Computed values

Rh3GaB (P63/mmc) by DFT (r2SCAN) => states at the Fermi level 0.74 per eV per atom
Sc2Co3Sn (No. 194) by DFT (r2SCAN) => states at the Fermi level 0.54 per eV per atom
NiPtZn2 (No. 123) by DFT (r2SCAN) => states at the Fermi level 0.29 per eV per atom
Pd5AlSb (No. 123) by DFT (r2SCAN) => states at the Fermi level 0.26 per eV per atom
Sr2Mg6Al (No. 12) by DFT (r2SCAN) => states at the Fermi level 0.44 per eV per atom
Cu2CrTi3(PO4)6 (No. 1) by r2SCAN+U => states at the Fermi level 0.30 per eV per atom
Y2Fe3 (Cmce) by DFT (r2SCAN) => states at the Fermi level 0.72 per eV per atom
Ba5MgGa2 (No. 140) by DFT (r2SCAN) => states at the Fermi level 0.74 per eV per atom